α-cristobalite SiO2(101) with a single-silanol density of 4.9 nm⁻², band of the antisymmetric C-H stretch of CH3 bonded to Si (6 modes per cell) at the reacting site before the step O-SiMe3* + Si2Cl6 → O-Si(SiCl3)Cl2* + SiMe3Cl (earlier: SiMe3(NMe2) binds at O-H and loses NMe2 as HNMe2; SiCl3 = trichlorosilyl), 1.6 nm² surface cell | DFT-PBEsol | mean bond length ⟨r⟩ of the stretching bonds: 1.104 Å